Computed values

Calculations on the reaction BOC(CH3)(CHC(CH3)(O))* → acac* + B* on Rh(100) (acac: acetylacetonate) with harmonic transition-state theory on optB88-vdW//rev-vdW-DF2 (remark: the same calculation in rev-vdW-DF2 missed its lab check on barriers) yield a log10 of the rate constant of the forward reaction in s⁻¹ at 200 °C of 1.0, a log10 of the rate constant of the forward reaction in s⁻¹ at 300 °C of 3.1, a log10 of the rate constant of the forward reaction in s⁻¹ at 400 °C of 4.6 and a base-10 logarithm of the per-site reverse rate constant in s⁻¹ at 300 °C and unit coverages of 5.1.
Calculations on the reaction Ru(CH2CHCH2)2* + O* → Ru(CH2CHCH2)* + CH2CHCH2O* on Ru(0001) with harmonic transition-state theory on RPBE//rev-vdW-DF2 (remark: the saddle is only one stage's, and another may be higher; a lower path, on which other bonds change too, may exist; the barrier may be far too high, as the path may not begin at the reactant's lowest pose; DFT didn't follow the whole path) yield a log10 k_fwd (s⁻¹ per site, unit coverages) at 200 °C of -7.4, a log10 k_fwd (s⁻¹ per site, unit coverages) at 300 °C of -3.7, a log10 k_fwd (s⁻¹ per site, unit coverages) at 400 °C of -1.0 and a base-10 logarithm of the per-site reverse rate constant in s⁻¹ at 300 °C and unit coverages of -1.1.
With harmonic transition-state theory on rev-vdW-DF2, we obtain for the reaction Co(Me-amd)2* → Co(CH3NC(CH2)NCH3)(Me-amd)* + H* on Si-terminated CoSi2(111) precovered with 8.1 H per nm² (1.49 nm² cell, Me-amd: N,N'-dimethylacetamidinate) (remark: this method missed its lab check on clean surfaces' barriers; it may split as it lands; the layer has a lower arrangement that the search missed; may be too fast, as any rise to the separated fragments isn't counted) a log10 of the rate constant of the forward reaction in s⁻¹ at 200 °C of -1.7, a log10 of the rate constant of the forward reaction in s⁻¹ at 300 °C of 0.6 and a log10 of the rate constant of the forward reaction in s⁻¹ at 400 °C of 2.3.
Calculations on CH3CH(CH3)OH* dissociation to CH3CH(CH2)OH* and H* on the Ir(111) surface at a Cp precoverage of 1.9 nm⁻² (simulation cell of 1.61 nm² in the surface plane) with harmonic transition-state theory on r2SCAN+rVV10//rev-vdW-DF2 (remark: the same calculation in rev-vdW-DF2 missed its lab check on clean surfaces' barriers; the layer has a lower arrangement that the search missed; may be too fast, as any rise to the separated fragments isn't counted) yield a log10 of the rate constant of the forward reaction in s⁻¹ at 200 °C of 5.5, a log10 of the rate constant of the forward reaction in s⁻¹ at 300 °C of 6.6, a log10 of the rate constant of the forward reaction in s⁻¹ at 400 °C of 7.4 and a log10 of the reactive sticking coefficient at 300 °C, neglecting site blocking by the layer of -2.6.
Calculations on CH3C(O)CC(CH3)O(ads) → CH3CCC(CH3)O(ads) + O(ads) over O-precovered (5.9 per nm²) Al/Rh-terminated RhAl(110) (simulation cell of 1.01 nm² in the surface plane) with harmonic transition-state theory on rev-vdW-DF2 (remark: this method missed its lab check on clean surfaces' barriers; the surface itself rearranges) yield a log10 of the rate constant of the forward reaction in s⁻¹ at 200 °C of 6.3, a log10 of the rate constant of the forward reaction in s⁻¹ at 300 °C of 7.3, a log10 of the rate constant of the forward reaction in s⁻¹ at 400 °C of 8.1 and a base-10 logarithm of the per-site reverse rate constant in s⁻¹ at 300 °C and unit coverages of 2.4.
With harmonic transition-state theory on RPBE//rev-vdW-DF2, we obtain for CCHCHCHC(a) → CCHCHCC(a) + H(a) on the Si-terminated (110) face of Mo5Si3 (remark: the barrier may be too low, as DFT didn't follow the whole path; a much lower path may exist) a log10 of the rate constant of the forward reaction in s⁻¹ at 200 °C of 0.1, a log10 of the rate constant of the forward reaction in s⁻¹ at 300 °C of 2.6, a log10 of the rate constant of the forward reaction in s⁻¹ at 400 °C of 4.3 and a base-10 logarithm of the per-site reverse rate constant in s⁻¹ at 300 °C and unit coverages of 5.0.
Calculations on the reaction MoCp2Cl2* → MoCp2Cl* + Cl* on Mo(110) precovered with 3.4 C2H5 per nm² (simulation cell of 1.75 nm² in the surface plane) with harmonic transition-state theory on RPBE//rev-vdW-DF2 (remark: an adsorbed state may be short-lived; it may split as it lands; may be too fast, as any rise to the separated fragments isn't counted) yield a log10 of the rate constant of the forward reaction in s⁻¹ at 200 °C of 7.4, a log10 of the rate constant of the forward reaction in s⁻¹ at 300 °C of 8.2 and a log10 of the rate constant of the forward reaction in s⁻¹ at 400 °C of 8.8.
With harmonic transition-state theory on rev-vdW-DF2, we obtain for breakdown of AlH(CH3)2 already adsorbed on Al/Ru-terminated RuAl(110) into AlH(CH3)* and CH3* (remark: this method missed its lab check on barriers; it probably has a faster way to split; the saddle is mainly another motion than the bond's breaking) a log10 of the rate constant of the forward reaction in s⁻¹ at 200 °C of 12.1, a log10 of the rate constant of the forward reaction in s⁻¹ at 300 °C of 12.2, a log10 of the rate constant of the forward reaction in s⁻¹ at 400 °C of 12.3, a base-10 logarithm of the per-site reverse rate constant in s⁻¹ at 300 °C and unit coverages of 8.3 and a log10 of the probability of reaction per surface impingement from the gas at 300 °C of 0.0.
Calculations on AlCl2I(a) → AlClI(a) + Cl(a) on the Al-terminated (100) face of NiAl with harmonic transition-state theory on RPBE//rev-vdW-DF2 yield a log10 of the rate constant of the forward reaction in s⁻¹ at 200 °C of 10.4, a log10 of the rate constant of the forward reaction in s⁻¹ at 300 °C of 10.8, a log10 of the rate constant of the forward reaction in s⁻¹ at 400 °C of 11.2, a base-10 logarithm of the per-site reverse rate constant in s⁻¹ at 300 °C and unit coverages of 9.6 and a log10 of the probability of reaction per surface impingement from the gas at 300 °C of 0.0.
With harmonic transition-state theory on RPBE//rev-vdW-DF2, we obtain for the reaction SiH3Cl* → SiH2Cl* + H* on Co/Si-terminated CoSi(100) precovered with 1.3 iPr-amd per nm² (1.56 nm² cell, iPr-amd: N,N'-diisopropylacetamidinate) (remark: it may split as it lands) a log10 of the rate constant of the forward reaction in s⁻¹ at 200 °C of 10.2, a log10 of the rate constant of the forward reaction in s⁻¹ at 300 °C of 10.8 and a log10 of the rate constant of the forward reaction in s⁻¹ at 400 °C of 11.2.
With harmonic transition-state theory on RPBE//rev-vdW-DF2, we obtain for the reaction Si3H8* → SiH3SiH2* + SiH3* on Ni/Si-terminated NiSi(111) precovered with 0.6 iPr-dad per nm² (1.54 nm² cell, iPr-dad: 1,4-diisopropyl-1,4-diazabutadiene) (remark: an adsorbed state may be short-lived; a lower path, on which other bonds change too, may exist; the reactant is unbound in this method, so this means little) a log10 of the rate constant of the forward reaction in s⁻¹ at 200 °C of 2.2, a log10 of the rate constant of the forward reaction in s⁻¹ at 300 °C of 3.6 and a log10 of the rate constant of the forward reaction in s⁻¹ at 400 °C of 4.6.
With harmonic transition-state theory on rev-vdW-DF2, we obtain for the reaction CH3CH(CH2)CH3* → CH3C(CH2)CH3* + H* on Al-terminated θ-CuAl2(001) precovered with 8.2 N per nm² (1.46 nm² cell) (remark: this method missed its lab check on clean surfaces' barriers; the surface itself rearranges; the layer rearranges into a higher form than its reference, and a lower one may exist; the layer has a lower arrangement that the search missed; the search may have missed a lower arrangement of the layer; may include a further rebuilding of the surface) a log10 of the rate constant of the forward reaction in s⁻¹ at 200 °C of 4.4, a log10 of the rate constant of the forward reaction in s⁻¹ at 300 °C of 5.8 and a log10 of the rate constant of the forward reaction in s⁻¹ at 400 °C of 6.9.
With harmonic transition-state theory on r2SCAN+rVV10//rev-vdW-DF2, we obtain for the Hf(NH)F3* + H* → Hf(NH)F2* + HF* step on the (100) surface of HfN with mixed Hf/N termination (remark: the same calculation in rev-vdW-DF2 missed its lab check on barriers; freeing the products takes more than this barrier; a much lower path may exist; no saddle, and the path may rise further; a reactant or product has no intact minimum) a log10 k_fwd (s⁻¹ per site, unit coverages) at 200 °C of -23.8, a log10 k_fwd (s⁻¹ per site, unit coverages) at 300 °C of -17.3 and a log10 k_fwd (s⁻¹ per site, unit coverages) at 400 °C of -12.7.
With harmonic transition-state theory on r2SCAN+rVV10//rev-vdW-DF2, we obtain for NH2* → NH* + H* on Si/Ti-terminated Ti5Si3(0001) (remark: the same calculation in rev-vdW-DF2 missed its lab check on barriers; run without spin, with rev-vdW-DF2's change with spin added; the program warned about an electronic state) a log10 of the rate constant of the forward reaction in s⁻¹ at 200 °C of 9.7, a log10 of the rate constant of the forward reaction in s⁻¹ at 300 °C of 10.3, a log10 of the rate constant of the forward reaction in s⁻¹ at 400 °C of 10.7 and a base-10 logarithm of the per-site reverse rate constant in s⁻¹ at 300 °C and unit coverages of -7.2.